First-principles data

1. adsorption system BOC(CF3)(CHC(CF3)(O)) on iridium (100): rev-vdW-DF2 length of the C–F bond in the adsorbed state 1.35 Å
2. reaction Ti(C6H6)2* → Ti(cyclo[CCHCHCHCHCH])(C6H6)* + H* on Si-terminated C54-TiSi2(111) precovered with 8.8 Cl per nm², 1.82 nm² cell: optB88-vdW//rev-vdW-DF2 (remark: the same calculation in rev-vdW-DF2 missed its lab check on clean surfaces' barriers; the surface itself rearranges; an adsorbed state may be short-lived; the layer has a lower arrangement that the search missed; the barrier may be far too high, as the path may not begin at the reactant's lowest pose; the layer rearranges into a higher form than its reference, and a lower one may exist; may include a further rebuilding of the surface; only an estimate, as no saddle converged) barrier height from the adsorbed reactant to the transition state 1.11 eV
3. monoclinic ZrO2 (P21/c), Hf on Zr's site next to Ta on Zr's site, charge +1: r²SCAN Bader partial charge q on one oxygen atom lying 1.2 Å from the defect center -1.27 e, Bader partial charge q on one oxygen atom lying 1.3 Å from the defect center -1.32 e, Bader partial charge q on one oxygen atom lying 2.5 Å from the defect center -1.25 e, mean QTAIM charge q(O) of 2 atoms 2.7 Å from the centre of the defect -1.35 e, Bader partial charge q on one oxygen atom lying 2.9 Å from the defect center -1.36 e, Bader partial charge q on one oxygen atom lying 3.0 Å from the defect center -1.26 e
4. amorphous SiCN:H dielectric whose H atomic fraction is 21% (represented by Si46N32C26H28), reaction Si-H + HCl → Si-Cl + H2 of one molecule with one Si-H bond, at one 1.49 Å bond picked for a low transition state, with the attacked Si bonded to 1 H and 3 C, and the leaving H to 1 Si: r2SCAN+rVV10 (remark: the glass is a bond-switching model; this glass's gap and easiest reactions may be those of defects) ZPE correction to the energy of the unreacted molecule next to the bond (relative to the free gas and bare glass) 0.04 eV, change in zero-point energy from the isolated gas molecule and empty glass to the transition state 0.01 eV, ΔZPE of reaction (free gas + empty glass → reacted glass + gas-phase by-product) -0.10 eV
5. monoclinic hafnium(IV) oxide, nearest-neighbor Mg_Hf–C_O pair, charge 0, spin 1, on the O site with 3 Hf at a mean 2.08 Å, about C1 symmetry: HSE (remark: the ground state is unsure) sum of C atomic spin populations 1.24 electrons, sum of Hf atomic spin populations 0.22 electrons, sum of Mg atomic spin populations 0.03 electrons, sum of O atomic spin populations 0.52 electrons
6. adsorbate-free Cu(111), surface Cu atom (bonded to 9 Cu, and to Mo of the adsorbate; level with the adsorbate-free surface's top heavy atom) beside the adsorbed product of the step MoCl4* → MoCl3* + Cl* (earlier: MoCl5 dissociates at its bond to Cl), coverage 1.14 per nm²: RPBE ΔSCF on r2SCAN+rVV10 geometries (remark: its lab check passed, but had no case like this; the product may have lower forms) Cu 2p3/2 binding energy (referenced to the Fermi level, calibrated to one measured line) 932.63 eV, ΔBE(Cu 2p3/2) vs. the substrate peak -0.18 eV
7. Mo(N(CH3)2)2 adsorbed on Mo/Si-terminated tetragonal MoSi2(110): rev-vdW-DF2 (remark: this method missed its lab check) E_form using solid Mo and CH4, NH3 and H2 gases as references 2.46 eV
8. amorphous In-Ga-Zn-O (In:Ga:Zn = 1:4:1), Ga atom (bonded to 5 O; to 4 O without the defect; 2.94 Å from the defect) at an O vacancy (charge +2; the missing O was bonded to 3 Ga; nearest metals Ga at 2.4 Å, Ga at 2.8 Å, Ga at 2.9 Å, Ga at 3.2 Å and Ga at 3.3 Å): r²SCAN (remark: not checked against measurements; a learned potential made the glass; includes a lasting rearrangement of the glass; without the cell's charged background, about 0.2 eV higher per unit of positive charge; with the core hole its sign may differ) initial-state Ga 1s core-level binding energy shift relative to the Ga average in the defect-free film 0.14 eV, initial-state contribution to the Ga 1s binding energy shift, referenced to the same atom with no defect present 0.08 eV